Simulation summary

Calculations on the (110) surface of FePt4Pd (space group P4/mmm) (5.8 Å film) with vdW-DF2 (remark: doubtful: it includes the strain energy of another functional's geometry) yield a surface energy of 1.4 J/m².
Calculations on VNiGa(11-20) (space group P-6m2, No. 187) (thickness t = 4.1 Å) with DFT (r2SCAN) yield a surface energy of 1.9 J/m².
Calculations on Ba<sub>2</sub>MgF<sub>6</sub>(1 0 0) (space group I4/mmm, No. 139) (thickness t = 4.0 Å) with DFT (r2SCAN) yield a surface energy of 0.5 J/m².
Calculations on Pb<sub>4</sub>S<sub>3</sub>Se(1 0 0) (space group P2<sub>1</sub>/m, No. 11) (thickness t = 7.9 Å) with DFT (r2SCAN) yield a surface energy of 0.3 J/m².
Calculations on the (11-20) surface of PtNi2Si3 (space group R3m) (7.4 Å film) with SevenNet-l3i5 (machine-learned potential) (remark: doubtful: the cells may differ in a second way, such as a distortion that only some of them made, so their differences needn't come from the stated change) yield a surface energy of 1.3 J/m².
Calculations on the (11-20) surface of CsClF6 (space group R-3m) (14.3 Å film) with DFT (r2SCAN) yield a surface energy of 0.1 J/m².
With DFT (r2SCAN), we obtain for the (101) surface of YIn6 (space group P4/nbm) (7.7 Å film) a surface energy of 0.5 J/m².
Calculations on GdRu<sub>2</sub>B<sub>2</sub>(0 0 1) (space group Fddd, No. 70) (thickness t = 9.7 Å) with PET-OMat-S (machine-learned potential) yield a surface energy of 2.4 J/m².
Calculations on YScTe(1 0 0) (space group P4/nmm, No. 129) (thickness t = 6.3 Å) with r2SCAN+SOC (remark: doubtful: it includes the strain energy of another functional's geometry) yield a surface energy of 0.9 J/m².
With SG4, we obtain for WRu<sub>3</sub>CoSi<sub>5</sub>(1 1 0) (space group P4mm, No. 99) (thickness t = 8.2 Å) (remark: doubtful: it includes the strain energy of another functional's geometry) a surface energy of 1.8 J/m².
With DFT (r2SCAN), we obtain for BaCuTeO<sub>6</sub>(11-20) (space group P312, No. 149) (thickness t = 7.7 Å) a surface energy of 1.0 J/m².
With GAM, we obtain for YScCTe(11-20) (space group P6<sub>3</sub>mc, No. 186) (thickness t = 3.7 Å) (remark: doubtful: it includes the strain energy of another functional's geometry) a surface energy of 0.5 J/m².
Calculations on MnRuCoGa(1 1 0) (space group F-43m, No. 216) (thickness t = 6.1 Å) with DFT-PBEsol yield a surface energy of 2.4 J/m².
Calculations on AuAlS<sub>2</sub>(1 1 0) (space group P2/c, No. 13) (thickness t = 12.6 Å) with DFT (r2SCAN) yield a surface energy of 0.6 J/m².
With DFT (r2SCAN), we obtain for CaZrP(1 0 0) (space group P4/nmm, No. 129) (thickness t = 18.5 Å) a surface energy of 1.3 J/m².
Calculations on Ta<sub>2</sub>NbIn<sub>2</sub>Se<sub>6</sub>(10-11) (space group R32, No. 155) (thickness t = 10.1 Å) with r2SCAN-L (remark: doubtful: it includes the strain energy of another functional's geometry) yield a surface energy of 0.8 J/m².